Computed values

Crystal, Symmetry, System, Theory, Remark, Result
Al(C₂H₅)F₂ adsorbed on the Al/Ni-terminated NiAl(110) surface, -, -, r2SCAN+rVV10//rev-vdW-DF2, the same calculation in rev-vdW-DF2 missed its lab check on binding energies, harmonic free energy of adsorption at 10 Pa (200 °C) -0.75 eV; harmonic free energy of adsorption at 10 Pa (300 °C) -0.47 eV; harmonic free energy of adsorption at 10 Pa (400 °C) -0.19 eV
wurtzite GaN, "P6₃mc, No. 186", "B_Ga–V_Ga, spin state with total moment 1 μB for defect charge -2 and 0 μB for defect charge -3", HISS, such values missed their lab check, vertical emission energy if radiative (electron capture at charge -2) 0.49 eV; vertical photoionization energy (electron release from charge -3) 2.12 eV; vertical emission energy if radiative (hole capture at charge -3) 1.94 eV; vertical photoionization energy (hole release from charge -2) 3.57 eV
ordered Ga₀.₁₂₅Al₀.₈₇₅N, "Cm, No. 8", "Ta_Al center, ordered alloy, Wyckoff position 4b, coordinated by 4 N at an average distance of 1.89 Å", DD-RSH-CAM, a charge may not be stable, lowest stable charge -2 e
gas-phase reaction SiCl3OC(CH3)(CHC(CH3)(O)) → CH3C(O)CHCCH2 + SiCl3OH, -, -, transition-state theory on CCSD(T)//PBE0-D3(BJ) with Lindemann falloff, the same calculation in ωB97M-V missed its lab check on main-group rates, "log10 of the rate constant in s⁻¹ (300 °C, in 100 Pa of N2) -13.2"
amorphous Al₂O₃ capped with amorphous HfO₂, -, Hf atom (bonded to 5 O at 2.02 to 2.46 Å and 1 Hf at 3.43 Å; 1.7 Å from the defect's centre; 4.4 Å into the amorphous HfO2 from the interface) at an O vacancy (charge 0; 3.1 Å into the amorphous HfO2 from the interface) in a stack, r2SCAN ΔSCF on HSE06 geometries, atoms' shifts narrowly missed their lab check; one small model of the interface; the frozen core made Hf's shifts 21% too large in test molecules, core-level Hf 4f binding-energy shift (relative to the same atom without the defect) -0.42 eV
isolated neutral K–La diatomic system, -, "state: lowest found, energy reference: free atoms", scalar-relativistic MP2, not checked against measurements, interaction energy (0.45 Å apart) 2440.0 eV; interaction energy (0.5 Å apart) 1817.9 eV; interaction energy (0.6 Å apart) 1027.6 eV; interaction energy (0.7 Å apart) 617.2 eV; interaction energy (0.8 Å apart) 397.2 eV; interaction energy (0.9 Å apart) 267.8 eV
pristine (001) facet of C54-type TiSi₂, -, "C atom (bonded to H and 2 C, and to Si of the surface) of intact adsorbed pyrrole, areal coverage of 0.64 per square nanometer", RPBE ΔSCF on r2SCAN+rVV10 geometries, "not checked against measurements; the thin slab distorts; the surface is metastable, as it has a lower form", "core-level C 1s binding-energy shift (relative to C bonded to H and 2 C in gaseous pyrrole, after adding the adsorbate-free surface's work function) -1.55 eV"
gaseous Si(iBu)F3⁻, -, "doublet, anion of: trifluoro(isobutyl)silane", ωB97X-D3(BJ), the ion is at best metastable, lowest Hirshfeld spin population on one F atom 0.03; highest Hirshfeld spin population on one F atom 0.10
gas-phase reaction TaHF4 → TaF4 + H, -, -, a collision-limit estimate on ωB97M-V//PBE0-D3(BJ), not checked against measurements, log10 of an upper bound on the high-pressure rate constant in s⁻¹ (200 °C) -14.9; log10 of an upper bound on the high-pressure rate constant in s⁻¹ (300 °C) -9.3; log10 of an upper bound on the high-pressure rate constant in s⁻¹ (400 °C) -5.5
gas-phase reaction NbF5(NH3) → NbF5 + NH3, -, -, a collision-limit estimate on CCSD(T)//PBE0-D3(BJ), not checked against measurements, log10 of an upper bound on the high-pressure rate constant in s⁻¹ (200 °C) 4.2; log10 of an upper bound on the high-pressure rate constant in s⁻¹ (300 °C) 6.5; log10 of an upper bound on the high-pressure rate constant in s⁻¹ (400 °C) 8.1
gaseous ScCl2(NHtBu), -, -, PBE0-D3(BJ), -, dipole moment 3.46 D; HOMO energy -7.35 eV; calculated HOMO-LUMO gap 5.09 eV; zero-point energy 367.3 kJ/mol; standard entropy at 298 K 450 J/(mol K); harmonic wavenumber of the strongest infrared band 1253 cm-1
"missing O atom with N added, near the boundary of amorphous HfO₂ on amorphous InGa₃Zn₂O₈", -, 0.1 angstroms inside the HfO₂ (amorphous) from interface 2, DFT (r2SCAN), one site in one model; the glass itself may hold the carrier; includes a wider rearrangement of the stack; the same calculation in HSE06 missed its lab check, transition level above valence band of amorphous InGa3Zn2O8 (+1/-1) 1.33 eV